DFT results

(001)-oriented polar orthorhombic HfO2 (space group Pca2_1) between short-circuited (110)-oriented molybdenum electrodes (8 cation planes thick, bcc Mo strained to fit the film, abrupt single-domain model, polarization counted from cubic fluorite, with 1/2 O added for each outermost cation at its top interface, polarized away from the top interface) was studied in RPBE on r2SCAN+rVV10 geometries (remark: not checked against measurements; includes any change in the interface's reconstruction), where its energy change from the stoichiometric interface (relative to O2 at 0 K, uncorrected) equals -3.51 eV per O added.

Within LDA on r2SCAN+rVV10 geometries, a shorted capacitor of polar (Pca21) Hf0.5Zr0.5O2 (111) between Ir(111) electrodes (6 cation planes thick, ordered alloy, fcc Ir strained to fit the film, abrupt single-domain model, polarization counted from cubic fluorite, with 1/2 O added for each outermost cation at its top interface, polarized away from the top interface) (remark: not checked against measurements; includes any change in the interface's reconstruction) is found to have an energy change from the stoichiometric interface (relative to O2 at 0 K, uncorrected) of -1.66 eV per O added.

Within r2SCAN+rVV10, a shorted FeCAP made of (001)-oriented Pca21 Hf0.5Zr0.5O2 and (111)-oriented, tantalum-terminated TaN electrodes (8 cation planes thick, ordered alloy, rock-salt TaN strained to fit the film, abrupt single-domain model, polarization counted from cubic fluorite, with 1/2 O added for each outermost cation at its top interface, polarized toward the top interface) (remark: not checked against measurements; an electrode reconstructed; an electrode reconstructed in the reference capacitor; includes any change in the interface's reconstruction) is found to have an energy change from the stoichiometric interface (relative to O2 at 0 K, uncorrected) of -4.90 eV per O added.